DFT results

Task: estimate the GGA-PBEsol result for a (11-20)-cut slab of CoPt2Ni2Si4 (roughly 8 Å in thickness, outermost Co sites occupied by Mo).
Answer: density of states within about 0.2 eV of the Fermi energy 0.516 states/eV per atom

Task: estimate the r²SCAN result for Ta4ZnGaC2(11-20) in P-6m2, no. 187 (7.7 Å thick layer).
Answer: density of states within about 0.2 eV of the Fermi energy 0.455 states/eV per atom

Q: What does r2SCAN-L give for Zr4IrGa in I422?
A: The density of states within about 0.2 eV of the Fermi energy is 0.897 states/eV per atom.

Task: estimate the r²SCAN result for Hf4NbC5(100) in I4/m, no. 87 (10.8 Å thick layer).
Answer: density of states within about 0.2 eV of the Fermi energy 0.170 states/eV per atom

Task: estimate the r2SCAN+rVV10 result for YAl(110) in Pm-3m, no. 221 (12.6 Å thick layer).
Answer: density of states within about 0.2 eV of the Fermi energy 0.471 states/eV per atom

Task: estimate the HSE result for Zr2AlSi2(100) in Immm, no. 71 (7.7 Å thick layer).
Answer: density of states within about 0.2 eV of the Fermi energy 0.395 states/eV per atom

Q: What does r²SCAN give for ScPdGa(11-20) in P-6m2, no. 187 (13.1 Å thick layer)?
A: The density of states within about 0.2 eV of the Fermi energy is 0.605 states/eV per atom.

Q: What does rev-vdW-DF2 give for SrCd2Ge2(100) in I4/mmm, no. 139 (6.7 Å thick layer)?
A: The density of states within about 0.2 eV of the Fermi energy is 0.449 states/eV per atom.

Q: What does HISS give for the (100) surface of Sc4CS3 in I4/mmm (10.1 Å film)?
A: The density of states within about 0.2 eV of the Fermi energy is 0.267 states/eV per atom.

Task: estimate the HSE result for Ta4Ru3Al(110) in P4/mmm, no. 123 (4.2 Å thick layer).
Answer: density of states within about 0.2 eV of the Fermi energy 0.743 states/eV per atom

Task: estimate the HSE result for Au6Cu3Ga2(100) in P-1, no. 2 (4.6 Å thick layer) (remark: doubtful).
Answer: density of states within about 0.2 eV of the Fermi energy 0.241 states/eV per atom

Q: What does HSEsol give for the (11-20) surface of Nb2W3Mo4 in P-3m1 (6.7 Å film)?
A: The density of states within about 0.2 eV of the Fermi energy is 0.696 states/eV per atom.

Task: estimate the GGA-PBEsol result for RuCo4Ni in Amm2.
Answer: density of states within about 0.2 eV of the Fermi energy 1.144 states/eV per atom, spin polarization near E_F -15.83 % and maximum site-projected spin moment 1.736 μB

Task: estimate the r²SCAN result for Ti4FeRh in P4/mmm, no. 123.
Answer: density of states within about 0.2 eV of the Fermi energy 0.764 states/eV per atom

Task: estimate the HSE result for Pd5Sn(110) in C2/m, no. 12 (10.8 Å thick layer).
Answer: density of states within about 0.2 eV of the Fermi energy 0.347 states/eV per atom

Task: estimate the HSE12s result for Cu2InSe2S(010) in Cc, no. 9 (11.7 Å thick layer).
Answer: density of states within about 0.2 eV of the Fermi energy 0.499 states/eV per atom

Q: What does HSE give for a (001) film of Ti3In (about 10 Å thick ({10-10} on the underlying hexagonal axes), with Tl for the outermost In)?
A: The density of states within about 0.2 eV of the Fermi energy is 0.605 states/eV per atom.

Task: estimate the GGA-PBEsol result for a (010) film of IrRh2In3 (about 13 Å thick ({110} on the underlying cubic axes)).
Answer: density of states within about 0.2 eV of the Fermi energy 0.530 states/eV per atom

Task: estimate the r²SCAN result for MgIrAgIn(110) in F-43m, no. 216 (6.8 Å thick layer) (remark: doubtful).
Answer: density of states within about 0.2 eV of the Fermi energy 0.459 states/eV per atom

Q: What does r²SCAN give for Rh3In(100) in Pmmn, no. 59 (6.8 Å thick layer)?
A: The density of states within about 0.2 eV of the Fermi energy is 1.216 states/eV per atom.

Q: What does r²SCAN give for BaAsF(110) in Cmcm, no. 63 (8.5 Å thick layer) (remark: doubtful)?
A: The density of states within about 0.2 eV of the Fermi energy is 0.312 states/eV per atom.

Q: What does r²SCAN give for NbMo2 in I4/mmm, no. 139?
A: The density of states within about 0.2 eV of the Fermi energy is 0.442 states/eV per atom and the ⟨v_F⟩ is 8.012 10⁵ m/s.

Q: What does r²SCAN give for LaNiAgSi2(100) in P4/nmm, no. 129 (6.3 Å thick layer) (remark: doubtful)?
A: The density of states within about 0.2 eV of the Fermi energy is 0.665 states/eV per atom.

Task: estimate the HISS result for the (100) surface of SrRhGe3 in I4mm (4.4 Å film).
Answer: density of states within about 0.2 eV of the Fermi energy 0.475 states/eV per atom